Computed values

r2SCAN on r2SCAN+rVV10 geometries run on hydrogenated amorphous silicon carbonitride (SiCN:H) with 39% H (modelled as Si36N22C28H54), reaction Si-N + NH3 → Si-NH2 + H-N of one molecule with one Si-N bond, at one 1.72 Å bond picked as typical, with the attacked Si bonded to 2 N and 2 C, and the leaving N to 3 Si at angles of 113° and 121° to the bond (remark: barely checked against measurements; the glass is a bond-switching model; probably about 0.2 eV too low, to judge by coupled cluster on molecules; the attacked bond doesn't fully break; a higher saddle may lie on the way) finished: transition state energy E_TS (referenced to the free gas and pristine glass) = 2.40 eV, activation energy E_a from the lowest-energy pre-reaction state at the bond = 2.63 eV
r2SCAN+rVV10 run on amorphous Al2O3 with 7.2 OH/nm², reaction O-[C3H9Si]* + MoO2Cl2 → O-MoOCl2(O[C3H9Si])* at a full inhibitor layer of chlorotrimethylsilane (bound by SiMe3Cl + H* → SiC3H9* + HCl; 2.7 per nm²), 1.11 nm² of surface per supercell (remark: one patch of a glass that a learned potential made; the slab has a lower form) finished: shorter of the two reacting Si-O distances at the TS = 1.90 Å, max of the two reacting Si-O distances at the TS = 1.95 Å, reacting Mo–O bond distance at the saddle point = 2.08 Å
transition-state theory on optB88-vdW//r2SCAN+rVV10 run on clean (0001) surface of ruthenium, reaction HfCp(NMe2)3 → C11H22HfN3* + H* (by C-H scission; HfCp(NMe2)3 = (cyclopentadienyl)tris(dimethylamido)hafnium) at a full inhibitor layer of trimethylamine (bound by NMe3 → C3H8N* + ½ H2; 3.2 per nm²), 1.57 nm² slab cell, gas phase at 10 Pa (remark: not checked against measurements; an unconfirmed saddle; assumes that the H is carried off; the inhibitors move aside, over an unknown barrier; with estimated vibrations) finished: common logarithm of the net per-site reaction rate in s⁻¹ at 150 °C, competition from other reactions ignored = -11.3, common logarithm of the net per-site reaction rate in s⁻¹ at 250 °C, competition from other reactions ignored = -10.5, common logarithm of the net per-site reaction rate in s⁻¹ at 350 °C, competition from other reactions ignored = -9.9
ωB97M-V//ωB97X-D3(BJ) run on the gas-phase dissociative ionization e⁻ + GaMe2(GeH3) → GaMe(GeH3)⁺ + CH3 + 2 e⁻ (remark: not checked against measurements) finished: reaction threshold energy from thermochemistry at 0 K = 9.15 eV
transition-state theory on HSE06-D3(BJ)//r2SCAN+rVV10 run on amorphous HfO2 with 6.7 OH per nm², reaction HfCl4 → HfCl3* + Cl* at a full inhibitor layer of benzenethiol (bound by PhSH + OH* → C6H5S* + H2O; 4.2 per nm²), less one molecule per cell,, 1.19 nm² cell, gas at 10 Pa (remark: not checked against measurements; one patch of a glass that a learned potential made; the top may be a constrained point on the way into the layer; with estimated vibrations) finished: log10 of the first-order rate constant for reaction of the adsorbed species, in s⁻¹, at 250 °C = 3.7
RPBE run on a single Ir adatom on Ir(111) with Ag in a quarter of its top layer (remark: not checked against measurements; the added element's arrangement is assumed) finished: E_a for hopping along the fast-diffusion direction = 1.683 eV, E_exch, barrier for swapping with a top-layer atom = 0.942 eV
ωB97M-V//r2SCAN+rVV10 run on fluorinated (111) facet of bixbyite In2O3 carrying 3.4 F per square nanometre, reaction In(OCH3)2* + F* + Si(CH3)3(OCH3)(g) → In(OCH3)3* + SiF(CH3)3(g) at a top In atom (originally bonded to 3 O and 3 F), periodic surface cell, 1.78 nm² in area (remark: not checked against measurements) finished: ligand uptake energy (negative = exothermic) = -0.37 eV
ωB97M-V//ωB97X-D3(BJ) run on dissociation of SeOBr⁻ into SeO⁻ and Br in the gas phase (remark: not checked against measurements; a ground state's spin is unsure) finished: energy of dissociation at 0 K = 2.52 eV
HSE06 on r2SCAN+rVV10 geometries run on layered hexagonal (held flat) Al0.83Sc0.17N with In on 12.5% of the cation sites, stress-free, one quasi-random Al34Sc8In6N48 cell (remark: not checked against measurements) finished: valence band edge relative to the wurtzite VBM, with levels aligned at the anions = 1.08 eV, conduction band minimum relative to that of the wurtzite phase, anion-aligned = 0.23 eV
r2SCAN run on non-crystalline In–Ga–Zn oxide with [In]:[Ga]:[Zn] = 10:1:1, Zn atom (bonded to 4 O; 3.23 Å from the defect) at interstitial H (charge +1; as a hydroxyl; nearest metals In at 2.6 Å, In at 2.6 Å, Ga at 2.7 Å, In at 3.1 Å and Zn at 3.2 Å) (remark: such values missed their lab check; a learned potential made the glass; the sign means little, as η is near 1) finished: nuclear quadrupole coupling constant C_Q of ⁶⁷Zn = 16.8 MHz, asymmetry parameter η of the electric field gradient tensor = 0.95
PBEsol ΔSCF on r2SCAN+rVV10 geometries run on (101) surface of α-cristobalite SiO2 with a single-silanol density of 4.9 nm⁻², C atom (in a molecule with no bond to the surface; bonded to 2 H and 2 C; C-C 1.52 to 1.53 Å) of intact adsorbed BuPO3H2, 0.61 nm⁻² coverage (remark: not checked against measurements) finished: core-level C 1s binding-energy shift (relative to C bonded to 2 H and 2 C in gaseous BuPO3H2, 1.52 and 1.52 Å from its heavy neighbours) = -0.41 eV
r2SCAN run on beta-Si3N4, titanium at the silicon position complexed with hydrogen in an interstitial position (Ti_Si–H_i), charge -2, Cs symmetry, local vibrational mode: the 3rd highest of 7 finished: mode kinetic energy fraction on the defect H = 0.94, fraction of the mode's kinetic energy on one N atom 2.12 Å from the defect H atom = 0.03, tilt of the defect H atom's oscillation direction away from the c-axis = 89 degrees
transition-state theory on optB88-vdW//r2SCAN+rVV10 run on clean (110) surface of tungsten, trichloro(cyclopentadienyl)hafnium adsorbed on a full inhibitor layer of acetic acid (bound by AcOH → C2H3O2* + ½ H2; 7.4 per nm²), 1.48 nm² slab cell, gas phase at 10 Pa (remark: not checked against measurements; with estimated vibrations) finished: log10 θ_eq of the intact molecule at 250 °C, neglecting reactions = -8.1
RPBE on rescaled PBEsol geometries run on RuAl in Pm-3m, step edge parallel to [1-11] between (110) terraces, no reconstruction, monolayer-high, from the (3 2 -1) vicinal surface with 6.1 Å wide terraces (remark: the same calculation in r2SCAN+rVV10 missed its lab check) finished: formation energy per step-edge period = 716 meV, E_step per unit length = 136.9 meV/Å
r2SCAN + a Boltzmann size-effect model run on Li2AuIn in F-43m, orientation-averaged, single crystal, diffuse surface scattering (p = 0) (remark: not checked against measurements; its bulk resistivity comes from a calculation that missed its lab check) finished: electrical resistivity as a 5 nm thin film at 295 K = 18.0 μΩ cm, electrical resistivity as a 10 nm thin film at 295 K = 13.6 μΩ cm, electrical resistivity as a 20 nm thin film at 295 K = 11.2 μΩ cm, electrical resistivity as a 50 nm thin film at 295 K = 9.76 μΩ cm
LAK on r2SCAN geometries run on low-density amorphous structure of InGaZnO4 at 5.53 grams per cubic centimetre, Ga atom (bonded to 4 O at 1.80 to 1.91 Å), no defects, quench #1 (remark: such values missed their lab check; a learned potential made the glass) finished: NQCC C_Q for Ga-71 = 19.6 MHz